DFT results

Hf$_4$MnCuP$_2$ [Pm] | r²SCAN | mean atoms-in-molecules (AIM) basin volume for Hf: 14.8 Å^3 | mean atoms-in-molecules (AIM) basin volume for Mn: 17.4 Å^3 | mean atoms-in-molecules (AIM) basin volume for Cu: 17.1 Å^3 | mean atoms-in-molecules (AIM) basin volume for P: 19.8 Å^3
ZrCrIn$_5$ [P4/mmm] | r²SCAN + spin-orbit coupling | magnetocrystalline anisotropy constant: 0.17 MJ/m³ | anisotropy energy E$_{ani}$: 0.17 meV per magnetic atom
Zr3MnN [Cmcm] | r²SCAN | bulk modulus B$_0$: 120 GPa
SrMg$_6$Zn$_4$ [P$\bar{6}$m2] | r²SCAN | second-order elastic constant C$_{11}$: 78.9 GPa | second-order elastic constant C$_{12}$: 34.0 GPa | second-order elastic constant C$_{13}$: 21.7 GPa | second-order elastic constant C$_{33}$: 94.1 GPa | second-order elastic constant C$_{44}$: 33.1 GPa
Zr10MnSb5 [I422] | r²SCAN | closest Mn–Sb contact distance: 2.79 Å | smallest zirconium–zirconium separation d$_{min}$: 2.79 Å | closest Zr–Mn contact distance: 2.92 Å | closest Zr–Sb contact distance: 2.93 Å
BaF [Fddd] | r²SCAN | E$_f$: -3.06 eV/atom
BaY2MnS5 [I4/mcm] | r²SCAN | second-order elastic constant C$_{11}$: 107 GPa | second-order elastic constant C$_{12}$: 54.7 GPa | second-order elastic constant C$_{13}$: 39.9 GPa | second-order elastic constant C$_{33}$: 124 GPa | second-order elastic constant C$_{44}$: 31.5 GPa | second-order elastic constant C$_{66}$: 41.5 GPa
C$_{10}$H$_{14}$N$_2$O$_5$ [P1] | r²SCAN+rVV10 shifted to the HSE06 gap | RI (long-wavelength limit): 1.66 | high-frequency dielectric constant: 2.75 | n at 589 nm: 1.69 | zero-frequency electronic birefringence Δn(0): 0.259 | birefringence value (Δn) at λ = 589 nm: 0.295 | Abbe value: 32
Sc8CoPt2 [C2/m] | r²SCAN | total magnetic moment per atom: 0.01 μB/atom
ScFeCoSi$_2$ [I$\bar{4}$m2] | r²SCAN | width of the photon-energy range with hyperbolic dispersion: 0.00 eV | mean interband ε″ (800–2500 nm): 24
Y$_2$ZrIr$_3$ [P$\bar{3}$m1] | r²SCAN | electric field gradient V$_{zz}$ at Y: -0.43 ×10²¹ V/m² | electric field gradient asymmetry η at the yttrium nucleus: 0.00 | electric field gradient V$_{zz}$ at Zr: 1.82 ×10²¹ V/m² | electric field gradient asymmetry η at the zirconium nucleus: 0.00 | magnitude of C$_Q$(Zr): 7.73 MHz | highest nuclear quadrupole resonance frequency of zirconium: 2.32 MHz
C$_7$H$_8$N$_2$OS$_2$ [P$\bar{1}$] | r²SCAN+rVV10 | electric field gradient V$_{zz}$ at O: 13.7 ×10²¹ V/m² | electric field gradient asymmetry η at the oxygen nucleus: 0.07 | magnitude of C$_Q$(O): 8.50 MHz | highest nuclear quadrupole resonance frequency of oxygen: 2.55 MHz
K$_5$AgI$_4$ [I4/mmm] | r²SCAN+rVV10 shifted to the HSE06 gap | RI (long-wavelength limit): 1.88 | high-frequency dielectric constant: 3.54 | n at 589 nm: 2.11 | zero-frequency electronic birefringence Δn(0): 0.043 | birefringence value (Δn) at λ = 589 nm: 0.212 | lowest photon energy with direct absorption coefficient α$_{dir}$ ≥ 1 μm⁻¹: 2.39 eV
NiRh$_2$Zn [P4/mmm] | r²SCAN | Drude plasma energy ħΩ_p: 4.85 eV | rms Fermi velocity ⟨v_F²⟩^(1/2): 4.18 ×10⁵ m/s | λ × ρ$_0$: 9.42 ×10⁻¹⁶ Ω m² | minimum plasma frequency: 4.38 eV | largest intraband plasma frequency: 5.67 eV | product of resistivity and electron mean free path along the most favourable axis: 6.79 ×10⁻¹⁶ Ω m²
HgCd2Te2Se [Cmc21] | r²SCAN+rVV10 | m*$_h$,b: 0.53 m_e | hole effective mass along [100]: 0.94 m_e | hole effective mass along [001]: 1.2 m_e
LiCuPdCl$_6$ [P4$_2$nm] | r²SCAN | electron DOS mass m$_{de}$: 2.4 m_e | 300 K effective density of conduction-band states N$_C$: 9.4e+19 per cm³ | energy of the next same-spin conduction band above the lowest conduction band: 0.00 eV | valence-band hole effective mass: 4.6 m_e | density of states effective mass of holes: 8.9 m_e | effective density of states in the valence band at room temperature: 6.7e+20 per cm³
Sr$_2$Au$_5$Sn$_3$ [Ibam] | r²SCAN | atomic volume: 24.5 A^3/atom
KAgSn$_2$Cl$_6$ [P1] | r²SCAN + spin-orbit coupling | spin splitting of the valence band: 0.00 meV | VB spin-splitting coefficient α: 0.12 eV Å | conduction-band spin splitting: 120 meV
ZrW$_2$O$_8$ [Pmn2$_1$] | HSE06 | calculated smallest direct band-gap energy E$_g$,dir: 5.13 eV | calculated band gap including spin-orbit coupling: 4.93 eV | calculated minimum vertical band gap in the presence of SOC: 5.11 eV; vs expt.: ZrW2O8 (P213): band gap = 4.0 eV (powder)
AuIrF$_6$ [P$\bar{1}$] | r²SCAN+rVV10 | T$_C$: 105 K | magnetic ordering temperature in the mean-field approximation: 144 K | Curie–Weiss temperature: 139 K | spin wave (SW) bandwidth W$_{SW}$: 146 meV | spin stiffness D: 189 meV Å² | exchange stiffness A: 1.4 pJ/m
MnNi$_{14}$Ir [Amm2], 193Ir Mössbauer spectrum | r²SCAN | Ir isomer shift relative to Ir metal: 1.28 mm/s
Ca$_2$Cu(AsO$_4$)$_2$·2H$_2$O [P2$_1$/c] | r²SCAN+U | Cu 3d orbital occupancy per atom: 9.2 | occupied Cu 3d band centre relative to the VBM: -2.94 eV | H 1s orbital occupancy per atom: 0.4 | occupied H 1s band centre relative to the VBM: -7.06 eV | As 4s orbital occupancy per atom: 0.5 | occupied As 4s band centre relative to the VBM: -8.07 eV
AgSbP$_2$S$_6$ [P$\bar{1}$] | HSE06 | calculated E$_{gap}$: 1.95 eV
Na2BaFeV2O8 [C2/m] | r²SCAN+U | effective density of states in the valence band at room temperature: 8.1e+19 per cm³ | separation of the two highest valence bands in the VBM spin channel: 2.30 eV | energy separation between the spin-up and spin-down valence-band maxima: 1.70 eV